Computed values

At the DFT-PBE level, Na2CO3 (space group C2/m) shows a ΔEf of -1.76 eV/atom. When Na2CO3 (C2/m) is measured, the formation enthalpy is -1131 kJ/mol (298 K).